compound & space group & system & functional & remark & result & experiment \\
\hline
BaSrCa2O2Se2 & P3m1 & - & PBEsol & - & Debye characteristic temperature from elastic data 250.0 K & - \\
InY2AlN4 & I-4 & - & vdW-DF3-opt2 & - & ΔEf -1.15 eV per atom & - \\
InAlBi2 & #122 & on the lattice of InGaBi2 & PBEsol & - & lowest optical-branch frequency at the BZ center (negative for an imaginary mode) 25.67 1/cm & - \\
Sr4CoAu & #123 & - & PBEsol & - & compression modulus 27 GPa & - \\
NbIrCo & P63/mmc & +1.2% uniaxial strain along [11-20] & PBEsol & - & volume 13.7 Å^3/atom & - \\
Sr4Sb2O & #107 & - & PBEsol & - & mass density 4.869 g/cm^3; nearest-neighbor distance averaged over all atoms 2.837 angstrom; lattice parameter a 4.918 angstrom; unit-cell edge length c 17.20 angstrom; ⟨dNN⟩ (Sb site, 9-fold coordination) 3.451 angstrom & - \\
MgZrIrAl & #216 & on the lattice of MgZrIrIn & CAM-B3LYP & without LO-TO splitting & highest Γ-point phonon frequency 299 1/cm & - \\
FrK2F3 & #164 & - & r2SCAN & without LO-TO splitting & highest Γ-point phonon frequency 271 1/cm & - \\
RuO2 & #136 & +3.38% shear strain between [100] and [001] & rMS-RPBEl & - & computed bandgap energy 0.00 eV & unstrained RuO2 (rutile, P42/mnm): band gap = 0 eV (metallic, no gap) \\
Ba2Ag & I4/mmm & - & MACE-MPA-0 (machine-learned potential) & - & Hill-averaged shear modulus GH 9.25 GPa; VRH-averaged elastic modulus E 23.05 GPa; elastic constant C11 34.11 GPa; elastic constant C12 4.52 GPa; elastic constant C13 7.95 GPa; elastic constant C33 27.47 GPa & - \\
Sr3BeN2O & #123 & - & PBEsol & doubtful & static dielectric constant 20.0 & - \\
MnAu2 & #71 & on the lattice of MnPt2 & MACE-MPA-0 (machine-learned potential) & without LO-TO splitting & highest Γ-point phonon frequency 228 1/cm & - \\
MgLa2Zn3Al4 & P-4m2 & - & HSE06 & without LO-TO splitting & highest Γ-point phonon frequency 326 1/cm & - \\
Mo4Se5STe2 & P1 & - & LDA & doubtful: it includes the strain energy of another functional's geometry & ΔEf -0.65 eV per atom & - \\
BeZn2S3 & #44 & at 9 GPa & PBEsol & - & lowest optical-branch frequency at the BZ center (negative for an imaginary mode) 93.63 1/cm; direction-averaged optical dielectric constant 5.955; isotropically averaged refractive index n(λ → ∞) 2.440 & - \\
L12 Ni3Pd & Pm-3m & - & HISS & - & DOS near EF (about ±0.2 eV) 0.302 states/eV per atom; spin polarisation near the Fermi level -8.90 %; Hill-averaged shear modulus GH 50.01 GPa; VRH-averaged elastic modulus E 132.6 GPa; elastic constant C11 156.7 GPa; elastic constant C12 112.2 GPa & - \\